Q³ α-cristobalite SiO2(101) surface (4.9 SiOH nm⁻²), band of the C-C stretch of CH2 bonded to two C (mixed with the skeletal bend at CH2 bonded to two C; C-C stretch of CH2 bonded to C and N; one mode per cell) at the reacting site after the step O-H* + SiMe3(NC4H8) → O-SiMe2(NC4H8)* + CH4, cell area 1.6 nm²
functional: rev-vdW-DF2
remark: the product may have lower forms
mean length of the stretching bonds: 1.552 Å